Task: estimate the DFT (r2SCAN) result for Ag on the Ni site (AgNi) (10-fold site) in CoNi₃GeSi₃ (Pmm2, No. 25) (1 out of 12).
Answer: electronic DOS in a window of about ±0.4 eV centered on the Fermi energy 0.202 states/eV per atom

Q: What does HISS give for a (100) film of Ta₄WC₅ (around 14 Å thick, {211} surface in the parent cubic setting, substitutional Hf on the outermost Ta sites)?
A: The calculated bandgap energy is 0.00 eV.

Q: What does DFT (LDA) give for Ge7C (P-43m)?
A: The electronic DOS in a window of about ±0.4 eV centered on the Fermi energy is 0.092 states/eV per atom, the Hill-averaged shear modulus G_H is 60.61 GPa, the modulus of elasticity (Hill average) is 148.2 GPa, the Γ-point frequency of the computational cell's topmost phonon branch is 509.7 cm^-1, the mixing enthalpy (reference states: C and Ge, both in space group Fd3̄m) is 313.7 meV/atom and the ν_H is 0.222.

Task: estimate the DFT (r2SCAN) result for a neutral vacancy on the Cl sublattice (VCl) in Sn₂F₃Cl (P2₁3, No. 198) (24-atom simulation cell).
Answer: net magnetic moment of the simulation cell (spin only) 1 μ_B and maximum spin magnetic moment on a single atom 0.027 μ_B

Task: estimate the DFT (r2SCAN) result for In₂MnHfTiS₆ (C2, No. 5) (remark: doubtful: the gap is so narrow that the bands may be inverted).
Answer: directional harmonic mean hole mass ⟨1/m_h*⟩⁻¹ 0.318 m_0

Q: What does hybrid DFT (HSE06) give for a neutral Au self-interstitial (Auᵢ) in Au₅Ag₇ (Pmm2, No. 25) (Ag-rich limit, 36-atom supercell) (remark: doubtful: it includes the strain energy of another functional's geometry)?
A: The energy of formation is 3.81 eV.

Task: estimate the PBEsol+DMFT result for Sr₄Ru₂CoNiSi₄ (I4̄2m, No. 121).
Answer: largest long-lived d-shell local moment in the paramagnetic state 0.070 μ_B, largest instantaneous d-shell magnetic moment 1.385 μ_B and quasiparticle mass enhancement 1/Z 1.073

Task: estimate the r²SCAN+D3(BJ) result for a sheet of copper(III) fluoride (C2/m, No. 12) (1L).
Answer: cleavage energy E_cl 0.21 J/m²

Task: estimate the DFT (PBEsol) result for CuAg₃Ga₂Al₂Te₈ (C2, No. 5).
Answer: heat of formation -0.24 eV/atom

Q: What does DFT (LDA) give for a (112̄0)-oriented surface of MoCo₃Si₅ (P3m1, No. 156) (3.8 Å thick film)?
A: The electronic DOS in a window of about ±0.2 eV centered on the Fermi energy is 0.630 states/eV per atom.

Task: estimate the hybrid DFT (HSE06) result for YMoN3 (C2/c).
Answer: calculated min. direct gap 3.216 eV

Task: estimate the HSE06@PBE result for Bi on the P site (BiP) in K₂BaMgP₂O₈ (P3̄m1, No. 164) (1 out of 6).
Answer: calculated HOMO-LUMO gap 3.810 eV

Task: estimate the DFT (PBEsol) result for Fe₆Cr₂MoMn₃ (Immm, No. 71).
Answer: electronic DOS in a window of about ±0.4 eV centered on the Fermi energy 1.078 states/eV per atom, DOS spin polarization near E_F 40.97 %, Hill-averaged shear modulus G_H 94.60 GPa, modulus of elasticity (Hill average) 251.7 GPa, Γ-point frequency of the computational cell's topmost phonon branch 309.7 cm^-1 and maximum spin magnetic moment on a single atom 2.308 μ_B

Q: What does DFT (PBEsol) give for Y substituting for Ti in baddeleyite-type TiO2 (P21/c) (1 in 8)?
A: The energy of substitution is 1.66 eV.

Task: estimate the GAM result for Ag on the Hg site (AgHg) (site 1 of 3) in Cd₅Hg₃Se₄Te₄ (Pm, No. 6) (1 out of 6) (remark: doubtful: it includes the strain energy of another functional's geometry).
Answer: energy of substitution 0.47 eV

Q: What does DFT (PBEsol) give for Mg2Cd2S2TeSe (Pm)?
A: The heat of formation is -0.86 eV/atom.

Task: estimate the DFT (r2SCAN) result for Cs₄AuBr₃ (Cmmm, No. 65).
Answer: V/N 48.8 Å^3/atom

Task: estimate the SevenNet-l3i5 (machine-learned potential) result for SrMgPdAg (R3m, No. 160).
Answer: bulk modulus 35 GPa

Task: estimate the DFT (r2SCAN) result for VCr₂Pt₈ (Immm, No. 71).
Answer: unit cell dimension a 3.855 Å, cell length b 7.607 Å, unit-cell edge length c 11.55 Å, theoretical density 16.82 g/cm3, mean NN distance 2.648 Å and shortest interatomic distance 2.601 Å

Task: estimate the HSEsol result for inverse perovskite Sc₃InN.
Answer: electronic DOS in a window of about ±0.4 eV centered on the Fermi energy 0.388 states/eV per atom

Q: What does DFT (r2SCAN) give for a (112̄0)-oriented surface of LaY₄Se₅ (R3̄m, No. 166) (6.1 Å thick film)?
A: The electronic DOS in a window of about ±0.2 eV centered on the Fermi energy is 0.620 states/eV per atom.

Task: estimate the DFT (r2SCAN) result for La on the Ba site (LaBa) (next to 12 Ba) in ordered Ba₀.₇₅Sr₀.₂₅ (P6̄m2, No. 187) (1 out of 27).
Answer: electronic DOS in a window of about ±0.4 eV centered on the Fermi energy 1.693 states/eV per atom

Task: estimate the r²SCAN+D3(BJ) result for N substituting for O in Cd2OS (P3m1) (11.1% N) (remark: doubtful).
Answer: net magnetic moment of the simulation cell (spin only) 0.001 μ_B and maximum spin magnetic moment on a single atom 0.000 μ_B

Q: What does DFT (r2SCAN) give for W on the Ti site (WTi) in Ti₃Se₄ (P6₃/m, No. 176) (1 out of 12)?
A: The unit cell dimension a is 9.843 Å, the unit-cell edge length c is 3.577 Å, the avg. dopant–NN distance (6 neighbors) is 2.606 Å and the relative variation of the volume per atom is -0.923 %.

Task: estimate the PET-OMat-S (machine-learned potential) result for a neutral vacancy on the Ni sublattice (VNi) (site 3 of 3) in La₂Ni₄GaSi₃ (P4̄m2, No. 115) (supercell size: 30 atoms, reference: pure elements).
Answer: energy of formation 1.33 eV

Q: What does DFT (PBEsol) give for MgLa2Pt2Al3 (Cm)?
A: The lowest zone-center optical phonon frequency (negative if imaginary) is 70.15 cm^-1.

Task: estimate the mTASK result for a (001)-oriented surface of Fe₃Pt₂Pd (P2/m, No. 10) (13.0 Å thick film).
Answer: electronic DOS in a window of about ±0.2 eV centered on the Fermi energy 0.605 states/eV per atom, DOS spin polarization near E_F -55.71 % and maximum spin magnetic moment on a single atom 3.514 μ_B

Task: estimate the PET-OMat-S (machine-learned potential) result for HfZrCoNi (Amm2, No. 38).
Answer: lowest zone-center optical phonon frequency (negative if imaginary) 108.5 cm^-1

Task: estimate the SevenNet-l3i5 (machine-learned potential) result for ordered Nb₃Mo₀.₂₅W₀.₇₅ (I4/mmm, No. 139).
Answer: V/N 17.8 Å^3/atom

Task: estimate the DFT (r2SCAN) result for N on the B site (NB) in ThRh₂B₂C (I4/mmm, No. 139) (1 out of 10).
Answer: electronic DOS in a window of about ±0.4 eV centered on the Fermi energy 0.251 states/eV per atom

Q: What does PET-OMAD-S (machine-learned potential) give for TaNb₂Mo₅C₈ (Pm, No. 6)?
A: The bulk modulus is 304 GPa.

Task: estimate the GAM result for P on the Se site (PSe) (6-fold site) in Sb₂Se₂Te (R3m, No. 160) (1 out of 14).
Answer: calculated largest eigenvalue gap in the neighborhood of the Fermi level 0.425 eV and calculated HOMO-LUMO gap 0.000 eV